Simulation summary

With HSE12s, we obtain for C5H4N2O3S2 (space group P-1, #2) (at 0.5 GPa) a calculated band gap E_g of 3.01 eV.
Calculations on Rh2GaAs (space group Pmc21, #26) with TM yield a calculated band gap E_g of 0.00 eV.
Calculations on C2H12F6N2Si (space group C2/c) (at 3 GPa) with HSE06+D3(BJ) (remark: doubtful: this method may have relaxed the cell to another structure than the given one) yield a calculated band gap E_g of 9.37 eV.
Calculations on Cd6TiO8 (space group Fm-3m, #225) (at 6 GPa) with r2SCAN yield a calculated band gap E_g of 0.88 eV.
Calculations on Sb2Te3 (space group R-3m) (+1.5% biaxial strain in the (10-10) plane) with LDA yield a calculated band gap E_g of 0.00 eV. In experiments on unstrained Sb2Te3 (phase not stated), the band gap is 0.3 eV (thermal gap, slowly crystallized samples; zero gap also reported).
Calculations on Ni2PdIn4 (space group R-3m, #166) with HSE06 yield a calculated band gap E_g of 0.00 eV.
Calculations on InWN3 (space group Pmc21) (+2% biaxial strain in the (001) plane) with r²SCANh yield a calculated band gap E_g of 1.87 eV.
With DD-RSH-CAM, we obtain for BaSrCrNbO6 (space group F-43m, #216) (spins alternating (001) planes) a calculated band gap E_g of 4.77 eV.